1. ScInAlN3 (space group P3m1): DFT-PBEsol hole mass (harmonic mean over directions) 0.686 m_e, shear modulus (Hill average) 128.8 GPa, Young's modulus (Hill average) 321.6 GPa, elastic constant C11 407.6 GPa, elastic constant C12 132.2 GPa
2. Sr2PtZn (space group P4/mmm): DFT (LDA) (remark: doubtful) mean Fermi velocity 5.196 10⁵ m/s
3. MgGeSbAsO8 (space group Cm): vdW-DF-cx (remark: doubtful) hole mass (harmonic mean over directions) 1.403 m_e
4. Ta3In (space group P4/mmm), +2.4% biaxial strain in the (100) plane: hybrid DFT (HSE06) density of states within about 0.2 eV of the Fermi level 0.441 states/eV per atom, mean Fermi velocity 4.305 10⁵ m/s, energy relative to the unstrained cell 15.27 meV/atom, mean in-plane stress, positive in tension 5.457 GPa
5. MgZrIrGa (space group F-43m): DFT (r2SCAN) volume 16.4 Å³/atom
6. Y3Ir2Au (space group P4/mmm): DFT (LDA) volume 19.9 Å³/atom
7. Pt2Fe7 (space group P-31m): DFT-PBEsol magnetic moment 2.16 μB/atom
8. KAgC2 (space group P4/mmm): DFT (r2SCAN) volume 23.9 Å³/atom
9. YSc2C2 (space group P-3m1): DFT-PBEsol volume 17.7 Å³/atom
10. VRh (space group Cmmm): r2SCAN+SOC density of states within about 0.2 eV of the Fermi level 0.589 states/eV per atom, mean Fermi velocity 3.120 10⁵ m/s
11. Si2CGe (space group P-4m2): optB88-vdW density of states within about 0.2 eV of the Fermi level 0.046 states/eV per atom
12. YCuS2 (space group P3m1): SCAN calculated smallest direct gap 2.319 eV
13. MgGaAl (space group I4mm): DFT-PBEsol (remark: without LO-TO splitting) highest zone-center phonon 244 cm-1
14. Hf2ZrSe4Te2 (space group P3m1), at 2 GPa: rVV10 (remark: without LO-TO splitting) highest zone-center phonon 241 cm-1
15. Mo4Ag (space group P-1): HISS volume 15.7 Å³/atom
16. Ru2Si (space group Fm-3m): hybrid DFT (HSE06) (remark: without LO-TO splitting) highest zone-center phonon 403 cm-1